Simulation summary

compound  symmetry  case  method  remark  result
SrCaO$_2$  I4$_1$/amd, tetragonal  Li-on-Sr substitution  r2SCAN with HSE06 band edges  further charges may be stable  (-/0) charge transition level above the VBM 0.95 eV; (-/0) charge transition level below the CBM 4.07 eV
Zr$_3$O$_3$N$_2$  Cm, monoclinic  C-on-O substitution, site 2a at 0.55 0 0.01  r2SCAN with HSE06 band edges  further charges may be stable  (3+/4+) charge transition level above the VBM 1.05 eV; (3+/4+) charge transition level below the CBM 2.82 eV; (2+/3+) charge transition level above the VBM 1.14 eV; (2+/3+) charge transition level below the CBM 2.74 eV; (2-/2+) charge transition level above the VBM 1.76 eV; (2-/2+) charge transition level below the CBM 2.12 eV
Ca$_5$Si$_2$N$_6$  C2/m, monoclinic  Al-on-Si substitution, site 4i at 0.33 0 0.43  r2SCAN with HSE06 band edges  further charges may be stable  photoluminescence linewidth at 300 K for recombination of a conduction-band electron with the defect in charge state 0 0.47 eV
C$_{16}$H$_{20}$Cl$_2$FeMnN$_6$O$_2$  P$\bar{1}$, triclinic  (010) surface, H-terminated, with N beneath  r2SCAN+rVV10  -  surface formation energy 0.17 J m⁻²
Pb0.733La0.267Te  Fm-3m  random alloy  r2SCAN+rVV10  The cell didn't keep the structure that is given, since its atoms moved up to 1.1 Å from their sites, so its values are those of a distorted form  mean Pb–Te bond distance in the given structure 3.33 Å; mean La–Te bond distance in the given structure 3.26 Å
silver zinc tin sulfide (Ag$_2$ZnSnS$_4$)  I$\bar{4}$, tetragonal  vacant Zn site  HSE06 hybrid DFT  further charges may be stable  (0/2+) charge transition level above the VBM 0.01 eV; (0/2+) charge transition level below the CBM 1.63 eV; (2-/0) charge transition level above the VBM 0.79 eV; (2-/0) charge transition level below the CBM 0.84 eV
MgCd$_3$S$_4$  P$\bar{4}$3m, cubic  vacant Cd site  r2SCAN+rVV10 with HSE06 band edges  further charges may be stable  photoluminescence linewidth at 300 K for recombination of a conduction-band electron with the defect in charge state -1 0.42 eV
SrCu  P6$_3$/mmc, hexagonal  -  r2SCAN+rVV10  -  average volume per atom 30.6 Å^3/atom
CaSb$_2$O$_4$  C2/m, monoclinic  (60$\bar{1}$) surface, terminated by half a plane of Sb, with O, O, O, half a plane of Sb, Ca, half a plane of Sb, O, O, O, O, O, half a plane of Sb and Ca beneath  r2SCAN+rVV10  -  surface formation energy 0.37 J m⁻²
2-manganese tetraphosphide  -  H interstitial defect, in the growth that favours it most  r2SCAN with HSE06 band edges  -  E$_{form}$ (E$_F$ at midgap) 1.49 eV
Sc$_3$IrAg$_2$  Cmmm, orthorhombic  (010) surface, Sc$_2$IrAg-terminated, with Sc$_2$Ag$_2$ beneath  r2SCAN meta-GGA  -  electron work function 3.50 eV
monoclinic ZrO2  P21/c  La on Zr's site next to Sc on Zr's site  HSE06 hybrid DFT  the host may rearrange around La_Zr–Sc_Zr(0)  complex binding energy for neutral defects (positive = bound) 1.39 eV